DFT results

## N₂(ads) → 2 N(ads) on Mo(110) covered with 5.3 CN nm⁻², in-plane cell area 1.12 nm²
harmonic transition-state theory on RPBE//rev-vdW-DF2 results
remark: the layer rearranges into a higher form than its reference, and a lower one may exist; any barrier to entering the layer is left out
base-10 logarithm of the reaction probability per incident gas molecule at 300 °C, if not blocked by the layer: -12.0

## cobalt (P6₃/mmc, hexagonal), H interstitial, FM, at 1 bar H₂, compound formation neglected
r2SCAN on rescaled RPBE geometries results
remark: this functional tends to overestimate metals' moments
log10 of the hydrogen solubility (atoms per host atom) at 100 °C: -5.3
log10 of the hydrogen solubility (atoms per host atom) at 400 °C: -4.4
log10 of the hydrogen solubility (atoms per host atom) at 800 °C: -4.0